wurtzite AlN with Lu on 8.33% of the cation sites, (0001) film at -3% biaxial strain, one quasi-random Al44Lu4N48 cell, single domain by PBEsol (remark: the same calculation in r2SCAN+rVV10 missed its lab check) → piezoelectric constant d33,f of a clamped film (along its normal) 2.93 pm/V
HfO2:Ca (Pca2₁, 6.25% cation-site substitution, 3.12% of O sites vacant for charge balance), (001) film at +2% biaxial strain, one quasi-random Hf30Ca2O62 cell, single domain, axis 1 the long one and 3 along the polarization as counted from fluorite by PBEsol (remark: not checked against measurements) → piezoelectric constant d33,f of a clamped film (along its normal) -5.24 pm/V
ZrO2:Y (Pca2₁, 12.5% cation-site substitution, 3.12% of O sites vacant for charge balance), (111) film at 0% biaxial strain, one quasi-random Zr28Y4O62 cell, single domain, axis 1 the long one and 3 along the polarization as counted from fluorite by LDA (remark: not checked against measurements; a more distorted form of the stress-free polar phase is lower) → piezoelectric constant d33,f of a clamped film (along its normal) 0.86 pm/V
wurtzite GaN alloyed with Ca and Ta at 33.3% and 16.7% of the cation sites, respectively, stress-free, one quasi-random Ga24Ca16Ta8N48 cell, single domain by PBEsol (remark: the same calculation in r2SCAN+rVV10 missed its lab check; functionals disagree widely) → piezoelectric constant d33,f of a clamped film (along c) 12.26 pm/V
wurtzite AlN with Mg on 8.33% of the cation sites and Ti on 8.33% of the cation sites, (0001) film at 0% biaxial strain, one quasi-random Al40Mg4Ti4N48 cell, single domain by PBEsol (remark: the same calculation in r2SCAN+rVV10 missed its lab check) → piezoelectric constant d33,f of a clamped film (along its normal) 6.79 pm/V
wurtzite GaN alloyed with Mg and Hf at 8.33% and 8.33% of the cation sites, respectively, (0001) film at -2% biaxial strain, one quasi-random Ga40Mg4Hf4N48 cell, single domain by PBEsol (remark: the same calculation in r2SCAN+rVV10 missed its lab check) → piezoelectric constant d33,f of a clamped film (along its normal) 2.48 pm/V
HfO2:Ca (Pca2₁, 3.12% cation-site substitution, 1.56% of O sites vacant for charge balance), (111) film at +2% biaxial strain, one quasi-random Hf31CaO63 cell, single domain, axis 1 the long one and 3 along the polarization as counted from fluorite by LDA (remark: not checked against measurements) → piezoelectric constant d33,f of a clamped film (along its normal) 0.57 pm/V
polar orthorhombic (Pca21) Hf0.5Zr0.5O2, (001) film at -3% biaxial strain, one quasi-random Hf16Zr16O64 cell, single domain, axis 1 the long one and 3 along the polarization as counted from fluorite by r2SCAN (remark: not checked against measurements; functionals disagree widely) → piezoelectric constant d33,f of a clamped film (along its normal) -0.77 pm/V
wurtzite AlN alloyed with Zn and Si at 8.33% and 8.33% of the cation sites, respectively, (0001) film at +3% biaxial strain, one quasi-random Al40Zn4Si4N48 cell, single domain by LDA (remark: the same calculation in r2SCAN+rVV10 missed its lab check) → piezoelectric constant d33,f of a clamped film (along its normal) 8.01 pm/V
wurtzite-structure Al0.67Sc0.33N with 8.33% of its cation sites occupied by La, (0001) film at 0% biaxial strain, one quasi-random Al28Sc16La4N48 cell, single domain by PBEsol (remark: the same calculation in r2SCAN+rVV10 missed its lab check) → piezoelectric constant d33,f of a clamped film (along its normal) 13.16 pm/V
polar orthorhombic (Pca21) Hf0.5Zr0.5O2 with Ba on 6.25% of the cation sites and compensating vacancies on 3.12% of the O sites, (001) film at -2% biaxial strain, one quasi-random Hf15Zr15Ba2O62 cell, single domain, axis 1 the long one and 3 along the polarization as counted from fluorite by r²SCAN+rVV10 (remark: not checked against measurements; functionals disagree widely) → piezoelectric constant d33,f of a clamped film (along its normal) -3.04 pm/V
wurtzite ZnO with Mg on 16.7% of the cation sites, (0001) film at +2% biaxial strain, one quasi-random Zn40Mg8O48 cell, single domain by LDA (remark: the same calculation in r2SCAN+rVV10 missed its lab check) → piezoelectric constant d33,f of a clamped film (along its normal) 9.70 pm/V
polar orthorhombic (Pca21) ZrO2 with Si on 6.25% of the cation sites, (111) film at -1% biaxial strain, one quasi-random Zr30Si2O64 cell, single domain, axis 1 the long one and 3 along the polarization as counted from fluorite by PBEsol (remark: not checked against measurements) → piezoelectric constant d33,f of a clamped film (along its normal) -5.40 pm/V
polar orthorhombic (Pca21) ZrO2 with La on 6.25% of the cation sites and Nb on 6.25% of the cation sites, (001) film at 0% biaxial strain, one quasi-random Zr28La2Nb2O64 cell, single domain, axis 1 the long one and 3 along the polarization as counted from fluorite by r²SCAN+rVV10 (remark: not checked against measurements) → piezoelectric constant d33,f of a clamped film (along its normal) -5.78 pm/V
wurtzite-structure GaN with 16.7% of its cation sites occupied by B, (0001) film at 0% biaxial strain, one quasi-random Ga40B8N48 cell, single domain by LDA (remark: the same calculation in r2SCAN+rVV10 missed its lab check; functionals disagree widely) → piezoelectric constant d33,f of a clamped film (along its normal) -3.83 pm/V
wurtzite AlN alloyed with Ca and Ti at 16.7% and 16.7% of the cation sites, respectively, (0001) film at +2% biaxial strain, one quasi-random Al32Ca8Ti8N48 cell, single domain by LDA (remark: the same calculation in r2SCAN+rVV10 missed its lab check) → piezoelectric constant d33,f of a clamped film (along its normal) 12.06 pm/V
wurtzite AlN alloyed with Mg and Ta at 25% and 12.5% of the cation sites, respectively, (0001) film at -1% biaxial strain, one quasi-random Al30Mg12Ta6N48 cell, single domain by PBEsol (remark: the same calculation in r2SCAN+rVV10 missed its lab check) → piezoelectric constant d33,f of a clamped film (along its normal) 7.75 pm/V
ZrO2:Ca (Pca2₁, 3.12% cation-site substitution, 1.56% of O sites vacant for charge balance), (001) film at +1% biaxial strain, one quasi-random Zr31CaO63 cell, single domain, axis 1 the long one and 3 along the polarization as counted from fluorite by r2SCAN (remark: not checked against measurements) → piezoelectric constant d33,f of a clamped film (along its normal) -4.53 pm/V
Pca2₁ Hf0.5Zr0.5O2 with Al on 12.5% and W on 6.25% of the cation sites, stress-free, one quasi-random Hf13Zr13Al4W2O64 cell, single domain, axis 1 the long one and 3 along the polarization as counted from fluorite by PBEsol (remark: not checked against measurements) → piezoelectric constant d33,f of a clamped film (along c) -7.02 pm/V
Hf0.5Zr0.5O2:Al (Pca2₁, 6.25% cation-site substitution, 1.56% of O sites vacant for charge balance), (001) film at +1% biaxial strain, one quasi-random Hf15Zr15Al2O63 cell, single domain, axis 1 the long one and 3 along the polarization as counted from fluorite by r²SCAN+rVV10 (remark: not checked against measurements) → piezoelectric constant d33,f of a clamped film (along its normal) -3.92 pm/V
polar orthorhombic (Pca21) HfO2 with Ti on 18.8% of the cation sites, stress-free, one quasi-random Hf26Ti6O64 cell, single domain, axis 1 the long one and 3 along the polarization as counted from fluorite by LDA (remark: not checked against measurements; functionals disagree widely) → piezoelectric constant d33,f of a clamped film (along c) -4.20 pm/V
polar orthorhombic (Pca21) HfO2 with Ti on 6.25% of the cation sites, (001) film at 0% biaxial strain, one quasi-random Hf30Ti2O64 cell, single domain, axis 1 the long one and 3 along the polarization as counted from fluorite by r²SCAN+rVV10 (remark: not checked against measurements) → piezoelectric constant d33,f of a clamped film (along its normal) -3.94 pm/V
polar orthorhombic (Pca21) HfO2, (011) film at -3% biaxial strain, single domain, axis 1 the long one and 3 along the polarization as counted from fluorite by PBEsol (remark: not checked against measurements) → piezoelectric constant d33,f of a clamped film (along its normal) -0.09 pm/V
wurtzite AlN alloyed with Ca and Zr at 16.7% and 16.7% of the cation sites, respectively, (0001) film at -3% biaxial strain, one quasi-random Al32Ca8Zr8N48 cell, single domain by LDA (remark: the same calculation in r2SCAN+rVV10 missed its lab check) → piezoelectric constant d33,f of a clamped film (along its normal) 4.54 pm/V
Hf0.5Zr0.5O2:Be (Pca2₁, 3.12% cation-site substitution, 1.56% of O sites vacant for charge balance), (001) film at +2% biaxial strain, one quasi-random Zr16Hf15BeO63 cell, single domain, axis 1 the long one and 3 along the polarization as counted from fluorite by LDA (remark: not checked against measurements) → piezoelectric constant d33,f of a clamped film (along its normal) -5.79 pm/V
wurtzite AlN alloyed with Mg and Zr at 8.33% and 8.33% of the cation sites, respectively, (0001) film at 0% biaxial strain, one quasi-random Al40Mg4Zr4N48 cell, single domain by r²SCAN+rVV10 (remark: this method missed its lab check) → piezoelectric constant d33,f of a clamped film (along its normal) 6.31 pm/V
wurtzite AlN with Sc on 41.7% of the cation sites, stress-free, one quasi-random Al28Sc20N48 cell, single domain by r2SCAN (remark: functionals disagree widely) → piezoelectric constant d33,f of a clamped film (along c) 15.28 pm/V
polar orthorhombic (Pca21) ZrO2 with Gd on 6.25% of the cation sites and compensating vacancies on 1.56% of the O sites, (001) film at +1% biaxial strain, one quasi-random Zr30Gd2O63 cell, single domain, axis 1 the long one and 3 along the polarization as counted from fluorite by PBEsol (remark: not checked against measurements) → piezoelectric constant d33,f of a clamped film (along its normal) -4.30 pm/V
wurtzite-structure ZnO with 66.7% of its cation sites occupied by Mg, (0001) film at -2% biaxial strain, one quasi-random Mg32Zn16O48 cell, single domain by LDA (remark: the same calculation in r2SCAN+rVV10 missed its lab check) → piezoelectric constant d33,f of a clamped film (along its normal) 6.02 pm/V
polar orthorhombic (Pca21) Hf0.5Zr0.5O2 with Y on 6.25% of the cation sites and compensating vacancies on 1.56% of the O sites, (111) film at 0% biaxial strain, one quasi-random Hf15Zr15Y2O63 cell, single domain, axis 1 the long one and 3 along the polarization as counted from fluorite by LDA (remark: not checked against measurements) → piezoelectric constant d33,f of a clamped film (along its normal) -1.50 pm/V
wurtzite Al0.67Sc0.33N with Y on 8.33% of the cation sites, (0001) film at +1% biaxial strain, one quasi-random Al28Sc16Y4N48 cell, single domain by r²SCAN+rVV10 (remark: this method missed its lab check) → piezoelectric constant d33,f of a clamped film (along its normal) 16.89 pm/V
Hf0.5Zr0.5O2:Gd (Pca2₁, 6.25% cation-site substitution, 1.56% of O sites vacant for charge balance), (111) film at +1% biaxial strain, one quasi-random Hf15Zr15Gd2O63 cell, single domain, axis 1 the long one and 3 along the polarization as counted from fluorite by r²SCAN+rVV10 (remark: not checked against measurements) → piezoelectric constant d33,f of a clamped film (along its normal) -1.62 pm/V